{"compound": "an O vacancy with added 2 H near the interface of orthorhombic Hf0.5Zr0.5O2(100) on amorphous SiO2", "system": "0.3 Å into the orthorhombic Hf0.5Zr0.5O2 from interface 1", "method": "HISS", "remark": "one site in one model; a metastable level in HSE06; includes a wider rearrangement of the stack; the same calculation in HSE06 missed its lab check", "transition level above valence band of orthorhombic Hf0.5Zr0.5O2 (+2/+1) [eV]": 5.36, "transition level above valence band of orthorhombic Hf0.5Zr0.5O2 (+1/0) [eV]": 3.63}